Computed values

Within r2SCANh, the praseodymium scandium indium oxide PrSc15In16O48 [R3] is found to have an energy of formation of -2.8 eV per atom. Within r2SCANh, the strontium vanadium oxide SrV4O9 [P4/n] is found to have an energy of formation of -2.9 eV per atom. intermetallic Ba2PdGa [R3m] was studied in rev-vdW-DF2, where its energy of formation equals -0.5 eV per atom. Within r2SCAN+rVV10, the silver tin arsenide AgSn2As3 [Cc] is found to have an energy of formation of 0.0 eV per atom. Within r2SCANh, intermetallic Cu2HfGa [Fm-3m] is found to have an energy of formation of -0.3 eV per atom. Within DFT (r2SCAN), LiMnZn6 [P4/mmm] is found to have an energy of formation of -0.1 eV per atom. Ga4CdSb4S [I-4] was studied in DFT (r2SCAN), where its energy of formation equals -0.2 eV per atom. Within r2SCAN+rVV10, SnZnAg2TeSe3 [Cm] is found to have an energy of formation of -0.3 eV per atom.